{"formula": "zinc-blende CdTe", "xc": "DFT-PBEsol", "calculated bandgap energy [eV]": 0.65, "measured": "band gap 1.5 eV (zinc blende)"}
{"formula": "wurtzite InN", "case": "ε_biax = -0.8% in the (0001) plane", "xc": "HSE06+D3(BJ)", "calculated bandgap energy [eV]": 0.72, "measured": "unstrained InN (P63mc): band gap 0.7 eV (300 K, direct)"}
{"formula": "NaCl-type SrS", "case": "at 6 GPa", "xc": "GW (G0W0@LDA)", "calculated bandgap energy [eV]": 3.77, "measured": "SrS (rock salt, Fm-3m) at ambient pressure: band gap 4.3 eV (indirect)"}
{"formula": "SbGa₂AlN₄", "sg": "P-4m2", "xc": "DFT-PBEsol", "calculated bandgap energy [eV]": 0.00}
{"formula": "zinc-blende CdS", "sg": "F-43m", "xc": "HSE06@PBE", "calculated bandgap energy [eV]": 2.03, "measured": "band gap 2.42 eV (sphalerite, 298 K)"}
{"formula": "rock-salt TiN", "case": "at 7.5 GPa", "xc": "DFT (r2SCAN)", "calculated bandgap energy [eV]": 0.00, "measured": "TiN (rock-salt (B1), Fm-3m) at ambient pressure: band gap 0 eV (a metal, no gap)"}
{"formula": "Li2O", "sg": "Fm-3m", "xc": "HSE06@PBE", "calculated bandgap energy [eV]": 6.68, "measured": "band gap 8.0 eV (single crystal)"}
{"formula": "zinc-blende SiGe", "sg": "F-43m", "case": "ε_biax = -1.5% in the (001) plane, all other strains zero", "xc": "DFT (r2SCAN)", "calculated bandgap energy [eV]": 0.64, "measured": "Si0.5Ge0.5 (alloy, amorphous): optical gap 1.43 eV (film, hydrogenated a-Si,Ge:H, about 50 at.% Ge, magnetron sputtered, Tauc plot)"}